crystal  case  method  remark  thermochemical threshold energy at 0 K [eV]
dissociative electron ionisation of an isolated CuHCl molecule giving neutral CuCl, H⁺ and 2 outgoing electrons  -  ωB97M-V//ωB97X-D3(BJ)  not checked against measurements  14.92
the gas-phase dissociative ionization e⁻ + B2Br4 → BBr2BBr + Br⁺ + 2 e⁻  parent molecule: diboron tetrabromide  CCSD(T)//ωB97X-D3(BJ)  not checked against measurements  15.59
gas-phase dissociative electron attachment e⁻ + BH2Me → BH2 + CH3⁻  -  B2GP-PLYP-D3(BJ)//ωB97X-D3(BJ)  not checked against measurements  4.44
the gas-phase dissociative ionization e⁻ + C3F3 → CFCCF + F⁺ + 2 e⁻  parent molecule: trifluoropropargyl radical  r²SCAN-D4//ωB97X-D3(BJ)  not checked against measurements; a ground state's spin is unsure  22.60
gas-phase ion-pair formation e⁻ + SiMe3(CH2Ph) → SiMe2(CH2Ph)⁺ (rearranged) + CH3⁻ + e⁻  -  r²SCAN-D4//ωB97X-D3(BJ)  not checked against measurements  9.60
TaCl⁺ formation from gas-phase TaFCl (e⁻ + TaFCl → TaCl⁺ + F + 2e⁻)  -  PBE0-D3(BJ)//ωB97X-D3(BJ)  not checked against measurements; a ground state's spin is unsure  13.99
the gas-phase dissociative electron attachment e⁻ + Si(NHSiMe3) → Si⁻ + NHSiMe3  -  PBE0-D3(BJ)//ωB97X-D3(BJ)  not checked against measurements  3.11
dipolar dissociation (DD) channel e⁻ + SnFBr3 → Br⁻ + [SnFBr2]⁺ + e⁻ (gas phase)  -  PBE0-D3(BJ)//ωB97X-D3(BJ)  not checked against measurements  8.39
gas-phase dissociative ionization e⁻ + Ge(O)Me2 → GeMe2⁺ + O + 2 e⁻  -  PBE0-D3(BJ)//ωB97X-D3(BJ)  not checked against measurements  12.42
the gas-phase dissociative ionization e⁻ + GeCl(OH)3 → Ge(OH)3⁺ + Cl + 2 e⁻  -  B2GP-PLYP-D3(BJ)//ωB97X-D3(BJ)  not checked against measurements  11.73
gas-phase electron-impact dissociative ionization Rh(PH3) + e⁻ → PH3⁺ + Rh + 2e⁻  -  B2GP-PLYP-D3(BJ)//ωB97X-D3(BJ)  not checked against measurements; a ground state's spin is unsure; an atom's spin-orbit lowering may be too small  11.69
gas-phase dissociative ionization e⁻ + InH(NMe3) → In(NMe3)⁺ + H + 2 e⁻  -  ωB97M-V//ωB97X-D3(BJ)  not checked against measurements  7.39
gas-phase dissociative electron attachment e⁻ + Zr(NEtMe)2 → Zr(NEtMe)⁻ + NEtMe  -  r²SCAN-D4//ωB97X-D3(BJ)  not checked against measurements; a ground state's spin is unsure  3.23
loss of I⁻ from HfOI on gas-phase electron attachment to leave neutral HfO  -  PBE0-D3(BJ)//ωB97X-D3(BJ)  not checked against measurements  0.02
dissociative electron ionisation of an isolated CoHF2 molecule giving neutral CoHF, F⁺ and 2 outgoing electrons  -  CCSD(T)//ωB97X-D3(BJ)  not checked against measurements; spin-contaminated  21.11
gas-phase dissociative ionization e⁻ + GaF3(py) → GaF3⁺ + pyridine + 2 e⁻  py: pyridine  PBE0-D3(BJ)//ωB97X-D3(BJ)  not checked against measurements  15.38
F atom elimination from SnFCl3 upon gas-phase electron capture to leave the SnCl3⁻ anion  -  B2GP-PLYP-D3(BJ)//ωB97X-D3(BJ)  not checked against measurements  0.41
electron-attachment-induced NCO loss from gas-phase TeH(NCO) giving TeH⁻  -  PBE0-D3(BJ)//ωB97X-D3(BJ)  not checked against measurements  0.44
the gas-phase dissociative electron attachment e⁻ + ScOBr → ScO + Br⁻  -  ωB97M-V//ωB97X-D3(BJ)  not checked against measurements  0.93
dipolar dissociation (DD) channel e⁻ + RhClBr → Cl⁻ + [RhBr]⁺ + e⁻ (gas phase)  -  ωB97M-V//ωB97X-D3(BJ)  not checked against measurements  8.17
loss of S⁻ from TeS2 on gas-phase electron attachment to leave neutral TeS  -  CCSD(T)//ωB97X-D3(BJ)  not checked against measurements; spin-contaminated  0.49
gas-phase dissociative ionization e⁻ + BMe2(OSiMe3) → BMe(OSiMe3)⁺ + CH3 + 2 e⁻  -  B2GP-PLYP-D3(BJ)//ωB97X-D3(BJ)  not checked against measurements  9.23
the gas-phase ion-pair formation e⁻ + SiF2I2 → SiF2I⁺ + I⁻ + e⁻  -  PBE0-D3(BJ)//ωB97X-D3(BJ)  not checked against measurements  8.40
dissociative electron ionisation of an isolated MoSF molecule giving neutral MoF, S⁺ and 2 outgoing electrons  -  B2GP-PLYP-D3(BJ)//ωB97X-D3(BJ)  not checked against measurements  14.93